Simulation summary

## nickelous carbonate (NiCO3) (R-3c), +2% uniaxial deformation along [1-100]
r2SCAN results
remark: not the ground state
a-axis length: 4.661 angstrom
cell parameter along the c axis: 14.51 angstrom
ρ_calc: 4.388 g/cc
average nearest-neighbor distance ⟨dNN⟩: 1.444 angstrom
smallest first-neighbour distance of nickel: 2.057 angstrom
longest Ni–X distance (X = first-shell neighbor): 2.089 angstrom
measured: unstrained NiCO3 (calcite type, R-3c): a = 4.598, c = 14.723 Å (299 K, X-ray diffraction); unstrained NiCO3 (gaspeite, R-3c): density 4.388 g/cm³